DFT results

At the transition-state theory on rev-vdW-DF2//r2SCAN+rVV10 level, the reaction O-H* + MoO2Cl2 → O-MoO2Cl* + HCl at a full inhibitor layer of acetic acid (bound by AcOH + OH* → C2H3O2* + H2O; 3.4 per nm²) on amorphous WO3 with 4.1 OH per nm² (a model of tungsten's native oxide) (1.46 nm² cell, gas at 10 Pa) (remark: not checked against measurements; an unconfirmed saddle; one patch of a glass that a learned potential made; with estimated vibrations) shows a log10 of the net turnover frequency in s⁻¹ at 250 °C, neglecting competing reactions of -8.6, a log10 of the net turnover frequency in s⁻¹ at 400 °C, neglecting competing reactions of -6.9 and a log10 of the net turnover frequency in s⁻¹ at 550 °C, neglecting competing reactions of -5.7.